First-principles data

- CdHgSe2 [Pmn21]: LDA calculated electronic band gap 0.00 eV
- AgCuIn [Imm2], at p = 3 GPa: GGA-PBEsol calculated electronic band gap 0.00 eV
- CaZrO3 [P3m1], -1% biaxial strain in the (0001) plane: GW (G0W0@PBE) calculated electronic band gap 5.35 eV
- Sr2HfRuO6 [P4/mmm]: HSE calculated electronic band gap 0.00 eV
- InGa4BN6 [P3m1]: HSE06@PBE calculated electronic band gap 2.01 eV
- Mo3InTe3 [P6_3/m], [11-20] axis strained uniaxially by +2%: LDA calculated electronic band gap 0.00 eV [experiment: unstrained Mo3InTe3 (P63/m): band gap 0 eV (a metal, no gap)]
- alpha-Sr3P2O8 [R-3m]: r²SCAN calculated electronic band gap 6.44 eV
- PbBi2Se4, two-dimensional structure, uniaxially strained in-plane by +2%, normal to a shortest lattice vector: HSE06@PBE calculated electronic band gap 1.28 eV
- HfGeSi2O8 [Imm2]: HSE06@PBE calculated electronic band gap 4.57 eV
- BiScO3 [R3c], in the unit cell of BiFeO3: HSE calculated electronic band gap 4.07 eV
- ordered AgCoAl0.5Ga0.5O3 [Pmm2], in the ferromagnetic phase: GGA-PBE calculated electronic band gap 0.00 eV
- MgMnSc2 [Pmm2], at 8 GPa: GGA-PBE calculated electronic band gap 0.00 eV
- ordered Na0.5Li0.5S [P3m1], P3m1 site ordering, fraction of unlike pairs = 50%: MS2 calculated electronic band gap 1.78 eV
- SrTiO3 [P4mm]: HSE calculated electronic band gap 3.28 eV [experiment: SrTiO3 (perovskite, Pm-3m): band gap 3.25 eV (indirect)]
- CoCuZn4Hg4 [Cmm2], -1.2% uniaxial strain along [100]: GGA-PBE calculated electronic band gap 0.00 eV
- Li4CS6O [P31m]: PBE+D4 calculated electronic band gap 0.00 eV
- rock salt SrSe [Fm-3m]: GGA-PBEsol calculated electronic band gap 2.07 eV [experiment: optical gap 3.73 eV (NaCl type, 300 K, absorption edge)]
- ordered Sn0.25Ge0.75 [R3m], [0001], [1-100] shear strain component = +3%: GGA-PBE calculated electronic band gap 0.00 eV
- AgCuSe [Cmcm]: PBEsol0 (remark: doubtful) calculated electronic band gap 1.28 eV
- antifluorite Rb2Se [Fm-3m], at 4 GPa: GGA-PBE calculated electronic band gap 2.15 eV
- TlGeI3 [R3m], [0001] axis strained uniaxially by +1.6%: GW (G0W0@PBE) calculated electronic band gap 1.57 eV
- tetragonal WO3 [P4/nmm]: HSE calculated electronic band gap 1.69 eV [experiment: WO3 (P21/c): band gap 2.8 eV (n-type)]
- AlB5P6 [P-62m], at p = 2 GPa: HSE06@PBE calculated electronic band gap 0.57 eV
- Hg2Ag4Cl5Br [P3m1]: GGA-PBEsol (remark: doubtful: the gap is so narrow that the bands may be crossed or inverted) calculated electronic band gap 0.10 eV
- Au2Ga [P6_3/mmc]: LDA calculated electronic band gap 0.00 eV
- Ga3Sc2AlPN5 [P3]: LDA calculated electronic band gap 2.23 eV
- BaPbTi2O6 [P4/mmm], +2% biaxial strain in the (110) plane, other dimensions held: GGA-PBE calculated electronic band gap 1.73 eV
- AuAsH4 [Cmmm], at p = 4.5 GPa: optB88-vdW calculated electronic band gap 0.00 eV
- YRh2 [Fd-3m], -2.25% biaxial strain in the (001) plane: rev-vdW-DF2 calculated electronic band gap 0.00 eV
- SrHg2 [P6/mmm]: GGA-PBEsol calculated electronic band gap 0.00 eV
- LiAlPtSn [F-43m], in the unit cell of LiMgPtSn: LDA calculated electronic band gap 0.00 eV
- PtSe2, sheet, +2.4% biaxial strain in its plane: HSE (remark: doubtful: the k-points may have missed a band edge, or a crossing of bands) calculated electronic band gap 1.80 eV